Calculated properties

Si0.5Ge0.5(100)-(2×1), with one H on each dimer atom versus amorphous HfO2 with 6.7 OH per nm², initial uptake of tetrakis(dimethylamido)hafnium after the inhibitor (dimethylamino)trimethylsilane (100 Pa; a full layer wherever it stays), precursor at 10 Pa / transition-state theory on optB88-vdW//r2SCAN+rVV10 (no better than guessing on published processes) (remark: r2SCAN+rVV10 missed its lab check on sticking probabilities; first steps on ideal surfaces, not a film's selectivity; one patch of a glass that a learned potential made; the limits are for a further step that takes 1 s or no time; this approach missed its lab check on selectivity; uptake on H-terminated SiGe may be too low; uptake on HfO2 is rough) / log10[r$_{uptake}$(H-terminated SiGe)/r$_{uptake}$(HfO$_2$)] at 150 °C (lower bound): 0.5 / log10[r$_{uptake}$(H-terminated SiGe)/r$_{uptake}$(HfO$_2$)] at 250 °C (lower bound): 1.4 / upper limit of log10 S at 150 °C (S = uptake rate on H-terminated SiGe divided by that on HfO$_2$): 13.4 / upper limit of log10 S at 250 °C (S = uptake rate on H-terminated SiGe divided by that on HfO$_2$): 11.6